DFT results

Compound & Space group & Case & Functional & Result & experiment \\
\hline
Se & C2/c & - & r²SCAN+D3 & density 5.34 g/cm³; energy above competing phases 175 meV/atom & Se (P3121): density = 4.809 g/cm³ (299 K) \\
Cs2MnF6 & Fm-3m & - & r²SCAN+U & density 4.03 g/cm³ & density = 4.068 g/cm³ (K2PtCl6 type, X-ray density) \\
CuMo$_2$Cl$_7$ & P$\bar{1}$ & - & r2SCAN & density 3.60 g/cm³; energy above competing phases 22 meV/atom; cohesive energy 3.49 eV/atom & - \\
Li$_5$Mn$_4$O$_{10}$ & P1 & - & r²SCAN+U & density 4.11 g/cm³; energy above competing phases 47 meV/atom & - \\
eta-carbide Nb$_4$Ni$_2$C & - & - & r²SCAN+rVV10 & density 8.46 g/cm³; energy above competing phases -18 meV/atom; cohesive energy 6.78 eV/atom; states at Fermi level 1.03 per eV per atom & - \\
Mn$_3$Cr$_2$O$_8$ & R$\bar{3}$m & - & r2SCAN & density 4.62 g/cm³; energy above competing phases 219 meV/atom; cohesive energy 5.01 eV/atom; states at Fermi level 0.20 per eV per atom & - \\
La$_2$Ni$_{12}$Si$_5$ & R$\bar{3}$m & non-spin-polarized & r2SCAN & density 7.57 g/cm³; cohesive energy 4.99 eV/atom; states at Fermi level 0.67 per eV per atom & - \\
TiBe$_3$ & R$\bar{3}$m & - & r2SCAN & density 3.04 g/cm³; energy above competing phases -2 meV/atom; cohesive energy 4.26 eV/atom; states at Fermi level 0.32 per eV per atom & density = 3.008 g/cm³ (X-ray density) \\
SnCl$_2$ & P6$_3$/m & - & r²SCAN+rVV10 & density 3.86 g/cm³; energy above competing phases 5 meV/atom; cohesive energy 3.24 eV/atom & SnCl2 (Pnma): density = 3.95 g/cm³ (given as specific gravity), cohesive energy = 870.6 kJ/mol (enthalpy of atomisation at 298.15 K) \\
Cs2HfBi2 & Ibam & - & r²SCAN+rVV10 & density 6.00 g/cm³; energy above competing phases -8 meV/atom; cohesive energy 3.13 eV/atom & - \\
TiMoBr2Cl4 & C2 & - & r²SCAN+U+rVV10 & density 3.56 g/cm³; energy above competing phases 13 meV/atom & - \\
MgCl2·H2O & P21 & - & r2SCAN & density 2.06 g/cm³; energy above competing phases 14 meV/atom; cohesive energy 3.59 eV/atom & - \\